DFT results

LaTe3 (Cmcm) (DFT-r2SCAN optimised structure, a0 < c0 < b0) was studied in PBEsol + Boltzmann transport with a constant mean free path (remark: the same calculation in r2SCAN missed its lab check; without dispersion, so weakly bound layers or chains may lie too far apart; may not be converged; so anisotropic that a polycrystal's value can lie far from the mean; numerically unsure, as it hardly conducts in one direction), where its apparent carrier conc. n_Hall at 295 K (from magnitude of avg. RH) equals 2.38 ×10²² cm⁻³. Within LAK + Boltzmann transport with a constant mean free path, CsGa7 (R-3m) (cell and coordinates from the r²SCAN meta-GGA) (remark: the same calculation in r2SCAN missed its lab check; so anisotropic that a polycrystal's value can lie far from the mean) is found to have an apparent carrier conc. n_Hall at 295 K (from magnitude of avg. RH) of 0.0972 ×10²² cm⁻³ and a Hall mobility per nm of mean free path at 295 K of 11.7 cm²/(V s).